When Ba$_2$AuIn$_3$ (Cm) (-3% biaxial strain in the (001) plane) is calculated with r2SCAN, the DOS near E$_F$ (about ±0.2 eV) is 0.627 states/eV per atom, the ΔE vs. the undeformed cell is 13.09 meV/atom and the average in-plane stress (σ$_{xx}$ + σ$_{yy}$)/2 (tensile > 0) is -2.348 GPa.
When Sr$_2$Cr$_2$OSe$_2$F$_2$ (I4/mmm) (at 12 GPa) is calculated with PBEsol+SOC, the DOS near E$_F$ (about ±0.2 eV) is 0.440 states/eV per atom, the maximum site-projected spin moment is 3.172 Bohr magnetons and the maximum absolute m$_{orb}$ over all atomic sites is 0.018 Bohr magnetons.
We ran HSEsol on SnAg$_4$In$_3$ (P-6m2) (remark: doubtful) and found that its DOS near E$_F$ (about ±0.2 eV) is 0.335 states/eV per atom.
When MoAlB$_4$ (P6/mmm) (-1.6% uniaxial strain along [1-100]) is calculated with PBEsol, the DOS near E$_F$ (about ±0.2 eV) is 0.371 states/eV per atom, the ΔE vs. the undeformed cell is 3.791 meV/atom and the σ (uniaxial, tension positive) is -8.961 GPa.
When Zr$_3$FeO (Pm-3m) is calculated with PBEsol (remark: not the ground state), the DOS near E$_F$ (about ±0.2 eV) is 1.005 states/eV per atom, the spin polarization near the Fermi level is -27.31 % and the maximum site-projected spin moment is 2.542 Bohr magnetons.
When B2 IrAl is calculated with PBEsol+SOC, the DOS near E$_F$ (about ±0.2 eV) is 0.247 states/eV per atom.
We ran r2SCAN on BaNi$_2$Si$_2$N (I4/mmm) and found that its DOS near E$_F$ (about ±0.2 eV) is 0.424 states/eV per atom.
When PtAg$_3$ (Pm-3m) is calculated with rSCAN, the DOS near E$_F$ (about ±0.2 eV) is 0.295 states/eV per atom and the ⟨v$_F$⟩ is 9.680 10⁵ m/s.
When MgGaAl (Imma) is calculated with WC, the DOS near E$_F$ (about ±0.2 eV) is 0.372 states/eV per atom.
We ran r2SCAN on Mg$_3$Y$_2$Lu (P4/mmm) and found that its DOS near E$_F$ (about ±0.2 eV) is 1.077 states/eV per atom, its Hill shear modulus is 27.39 GPa, its E$_{VRH}$ is 68.30 GPa, its C11 is 60.09 GPa, its C12 is 36.68 GPa and its C13 is 37.46 GPa.
We ran HSE06 on TiZr2Ru (I4/mmm) and found that its DOS near E$_F$ (about ±0.2 eV) is 0.773 states/eV per atom.
When VCo$_3$Ga$_4$ (P4/mmm) is calculated with HSE06, the DOS near E$_F$ (about ±0.2 eV) is 0.280 states/eV per atom, the Hill shear modulus is 96.30 GPa, the E$_{VRH}$ is 247.3 GPa, the C11 is 320.6 GPa, the C12 is 112.4 GPa and the C13 is 153.4 GPa.